Computed values

gas-phase ion-pair dissociation e⁻ + TiCl3(OAc) → TiCl2(OAc)⁺ + Cl⁻ + e⁻ | B2GP-PLYP-D3(BJ)//ωB97X-D3(BJ) (remark: not checked against measurements) | 0 K thermochemical threshold energy: 7.69 eV